crystal  space group  case  functional  result
GaAl7N8  Cm  Sr on Al's site, an ordered alloy, on the 2a site with 4 N neighbours at a mean 1.90 Å  r²SCAN  nearest-neighbour Sr–N distance, charge state 0 2.28 Å; Δr(Sr) from the lattice site, q = 0 0.17 Å; nearest-neighbour Sr–N distance, charge state -1 2.31 Å; Δr(Sr) from the lattice site, q = -1 0.01 Å
YAl3N4  #8  Sr(Al) center, alloy with ordered site occupancy, 2a crystallographic site with 4 adjacent nitrogen atoms, 1.96 Å away on average  DD-RSH-CAM  nearest-neighbour Sr–N distance, charge state +1 2.34 Å; Δr(Sr) from the lattice site, q = +1 0.32 Å; nearest-neighbour Sr–N distance, charge state 0 2.37 Å; Δr(Sr) from the lattice site, q = 0 0.28 Å; nearest-neighbour Sr–N distance, charge state -1 2.39 Å; Δr(Sr) from the lattice site, q = -1 0.05 Å